Computed values

crystal, case, functional, result
isolated neutral Tc–Cd atom pair, lowest of the calculated electronic states, scalar-relativistic r²SCAN, ΔE from the lowest to the next-lowest electronic configuration found at R = 1.5 Å 0.05 eV; ΔE from the lowest to the next-lowest electronic configuration found at R = 1.6 Å 0.12 eV; ΔE from the lowest to the next-lowest electronic configuration found at R = 1.8 Å 0.58 eV; ΔE from the lowest to the next-lowest electronic configuration found at R = 2 Å 0.17 eV; ΔE from the lowest to the next-lowest electronic configuration found at R = 2.2 Å 0.24 eV; ΔE from the lowest to the next-lowest electronic configuration found at R = 2.4 Å 0.35 eV
isolated neutral P–Os atom pair, lowest of the calculated electronic states, scalar-relativistic r²SCAN, ΔE from the lowest to the next-lowest electronic configuration found at R = 0.9 Å 0.32 eV; ΔE from the lowest to the next-lowest electronic configuration found at R = 1 Å 0.22 eV; ΔE from the lowest to the next-lowest electronic configuration found at R = 1.1 Å 0.82 eV; ΔE from the lowest to the next-lowest electronic configuration found at R = 1.3 Å 0.24 eV; ΔE from the lowest to the next-lowest electronic configuration found at R = 1.4 Å 0.50 eV; ΔE from the lowest to the next-lowest electronic configuration found at R = 1.8 Å 0.81 eV
isolated neutral Mg–Cd atom pair, lowest of the calculated electronic states, scalar-relativistic r²SCAN, ΔE from the lowest to the next-lowest electronic configuration found at R = 0.35 Å 0.48 eV; ΔE from the lowest to the next-lowest electronic configuration found at R = 0.4 Å 0.66 eV; ΔE from the lowest to the next-lowest electronic configuration found at R = 0.45 Å 0.30 eV; ΔE from the lowest to the next-lowest electronic configuration found at R = 0.7 Å 0.47 eV; ΔE from the lowest to the next-lowest electronic configuration found at R = 0.8 Å 0.41 eV; ΔE from the lowest to the next-lowest electronic configuration found at R = 1 Å 0.56 eV
isolated neutral Na–V atom pair, lowest of the calculated electronic states, scalar-relativistic r²SCAN, ΔE from the lowest to the next-lowest electronic configuration found at R = 0.15 Å 0.46 eV; ΔE from the lowest to the next-lowest electronic configuration found at R = 0.2 Å 0.48 eV; ΔE from the lowest to the next-lowest electronic configuration found at R = 0.25 Å 0.08 eV; ΔE from the lowest to the next-lowest electronic configuration found at R = 0.3 Å 0.67 eV; ΔE from the lowest to the next-lowest electronic configuration found at R = 0.35 Å 0.90 eV; ΔE from the lowest to the next-lowest electronic configuration found at R = 0.5 Å 0.99 eV
isolated neutral Cr–Kr atom pair, lowest of the calculated electronic states, scalar-relativistic r²SCAN, ΔE from the lowest to the next-lowest electronic configuration found at R = 0.7 Å 0.26 eV; ΔE from the lowest to the next-lowest electronic configuration found at R = 0.8 Å 0.16 eV; ΔE from the lowest to the next-lowest electronic configuration found at R = 0.9 Å 0.31 eV; ΔE from the lowest to the next-lowest electronic configuration found at R = 1 Å 0.10 eV; ΔE from the lowest to the next-lowest electronic configuration found at R = 1.1 Å 0.16 eV; ΔE from the lowest to the next-lowest electronic configuration found at R = 1.2 Å 0.99 eV
isolated neutral Ti–Lu atom pair, lowest of the calculated electronic states, scalar-relativistic r²SCAN, ΔE from the lowest to the next-lowest electronic configuration found at R = 0.35 Å 0.61 eV; ΔE from the lowest to the next-lowest electronic configuration found at R = 0.4 Å 0.61 eV; ΔE from the lowest to the next-lowest electronic configuration found at R = 0.45 Å 0.76 eV; ΔE from the lowest to the next-lowest electronic configuration found at R = 0.5 Å 0.87 eV; ΔE from the lowest to the next-lowest electronic configuration found at R = 0.6 Å 0.81 eV; ΔE from the lowest to the next-lowest electronic configuration found at R = 0.7 Å 0.27 eV
isolated neutral Mg–La atom pair, lowest of the calculated electronic states, scalar-relativistic r²SCAN, ΔE from the lowest to the next-lowest electronic configuration found at R = 0.25 Å 0.09 eV; ΔE from the lowest to the next-lowest electronic configuration found at R = 0.3 Å 0.31 eV; ΔE from the lowest to the next-lowest electronic configuration found at R = 0.35 Å 0.41 eV; ΔE from the lowest to the next-lowest electronic configuration found at R = 0.45 Å 0.51 eV; ΔE from the lowest to the next-lowest electronic configuration found at R = 0.5 Å 0.50 eV; ΔE from the lowest to the next-lowest electronic configuration found at R = 0.6 Å 0.20 eV
isolated neutral Rh–In atom pair, lowest of the calculated electronic states, scalar-relativistic r²SCAN, ΔE from the lowest to the next-lowest electronic configuration found at R = 0.35 Å 0.69 eV; ΔE from the lowest to the next-lowest electronic configuration found at R = 0.4 Å 0.08 eV; ΔE from the lowest to the next-lowest electronic configuration found at R = 0.45 Å 0.58 eV; ΔE from the lowest to the next-lowest electronic configuration found at R = 0.6 Å 0.62 eV; ΔE from the lowest to the next-lowest electronic configuration found at R = 0.9 Å 0.36 eV; ΔE from the lowest to the next-lowest electronic configuration found at R = 1 Å 0.65 eV
isolated neutral Cd–In atom pair, lowest of the calculated electronic states, scalar-relativistic r²SCAN, ΔE from the lowest to the next-lowest electronic configuration found at R = 0.35 Å 0.40 eV; ΔE from the lowest to the next-lowest electronic configuration found at R = 0.4 Å 0.62 eV; ΔE from the lowest to the next-lowest electronic configuration found at R = 0.45 Å 0.59 eV; ΔE from the lowest to the next-lowest electronic configuration found at R = 0.5 Å 0.06 eV; ΔE from the lowest to the next-lowest electronic configuration found at R = 1 Å 0.03 eV; ΔE from the lowest to the next-lowest electronic configuration found at R = 1.2 Å 0.88 eV
isolated neutral O–Hf atom pair, lowest of the calculated electronic states, scalar-relativistic r²SCAN, ΔE from the lowest to the next-lowest electronic configuration found at R = 1 Å 0.14 eV; ΔE from the lowest to the next-lowest electronic configuration found at R = 1.1 Å 0.28 eV; ΔE from the lowest to the next-lowest electronic configuration found at R = 1.2 Å 0.57 eV; ΔE from the lowest to the next-lowest electronic configuration found at R = 1.3 Å 0.72 eV; ΔE from the lowest to the next-lowest electronic configuration found at R = 1.4 Å 0.77 eV; ΔE from the lowest to the next-lowest electronic configuration found at R = 1.5 Å 0.76 eV
an isolated pair of neutral Ti and Au atoms, lowest electronic state found, scalar-relativistic r²SCAN, ΔE from the lowest to the next-lowest electronic configuration found at R = 2 Å 0.01 eV; ΔE from the lowest to the next-lowest electronic configuration found at R = 2.2 Å 0.01 eV
isolated neutral Rb–Cs atom pair, lowest of the calculated electronic states, scalar-relativistic r²SCAN, ΔE from the lowest to the next-lowest electronic configuration found at R = 2.6 Å 0.78 eV; ΔE from the lowest to the next-lowest electronic configuration found at R = 2.8 Å 0.67 eV; ΔE from the lowest to the next-lowest electronic configuration found at R = 3 Å 0.62 eV; ΔE from the lowest to the next-lowest electronic configuration found at R = 3.25 Å 0.59 eV; ΔE from the lowest to the next-lowest electronic configuration found at R = 3.5 Å 0.57 eV; ΔE from the lowest to the next-lowest electronic configuration found at R = 3.75 Å 0.54 eV